r2SCAN+rVV10 gives a C atom (bonded to 2 F, and to O of the surface) of intact adsorbed CF2 on hydroxyl-terminated α-Al2O3(0001) at a bridging OH coverage of 15.3 nm⁻² (coverage = 0.73/nm2) a minimum C–F bond length of 1.39 Å, a length of the longest carbon–fluorine bond of 1.40 Å, an adsorbate–surface C–O bond length of 1.57 Å and a Δz above the uppermost heavy atom of the adsorbate-free surface of 1.6 Å.